Si$_{0.5}$Ge$_{0.5}$(100)-(2×1):Cl (one Cl per dimer atom), etch step (*Si)SiCl3 + *Ge-Cl → *Si-*Ge + SiCl4(g), where the two that stay were already bonded before the step (SiCl4 leaving, with a neighbour's Cl; once the site has reacted with 2 HCl), on the Si atom starting with three Si–Cl bonds (2.04, 2.04, 2.04 Å) and one Si–Si bond (2.38 Å), rupture of the 2.38 Å bond, 1.22 nm² per cell by r2SCAN+rVV10 (remark: includes the strain of a crowded layer; its k-points omit Γ, so the gap may be too wide; one random arrangement of the alloy) => calculated electronic band gap of the thin slab prior to the step, with surface states included 1.67 eV, calculated E$_g$ of the thin slab at the TS, surface states included 1.34 eV
aqueous HF$_2$⁻ etching of the Si–Si bond in Si(OH)$_3$-SiH$_2$PH$_2$, a cluster model of P-doped Si, 3 additional explicit H₂O, etchant at 1 mol L⁻¹, associative reaction path by DLPNO-CCSD(T)/CBS//B3LYP-D4 plus ωB97M-V/SMD solvation (remark: this method missed its lab check; in ωB97M-V/SMD it lies below a neighboring minimum, so is no barrier from that side) => Gibbs free energy of TS3 (H transfer) relative to the separated reactants at 25 °C 36.6 kJ mol⁻¹
metathesis reaction ScBr$_3$ + SiCl(CH$_3$)$_3$ → ScBr$_2$Cl + SiBr(CH$_3$)$_3$ in the gas phase by r2SCAN-D4//ωB97X-D3(BJ) (remark: not checked against measurements) => ΔH$_r$(T = 298 K) 4.9 kJ mol⁻¹
glassy InGaZnO$_4$, reaction In-O + NH3 → In-NH2 + H-O of one molecule with one In-O bond, at one 2.27 Å bond picked for a low product, with the attacked In bonded to 5 O, and the leaving O to 1 Ga, 2 Zn and 1 In at angles of 90°, 95° and 118° to the bond by PBE0-D3(BJ) on r2SCAN+rVV10 geometries (remark: not checked against measurements; a learned potential made the glass; other bonds change too; the search is unsure in glasses with a metal; includes a lasting rearrangement of the glass) => energy of the pre-reaction complex relative to the gas-phase molecule and the bare glass -0.20 eV